GaAl2As2Sb (#119) by PET-OMat-S (machine-learned potential) (remark: doubtful) => average lattice thermal conductivity at 300 K 26.45 W m⁻¹ K⁻¹, lattice thermal conductivity perpendicular to the c axis at 300 K 29.18 W m⁻¹ K⁻¹, c-axis lattice thermal conductivity at 300 K 20.98 W m⁻¹ K⁻¹, κl,avg (300 K, no isotope scattering) 26.82 W m⁻¹ K⁻¹
rocksalt calcium selenide by PET-OMAD-S (machine-learned potential) => average lattice thermal conductivity at 300 K 14.69 W m⁻¹ K⁻¹, κl,avg (300 K, no isotope scattering) 15.83 W m⁻¹ K⁻¹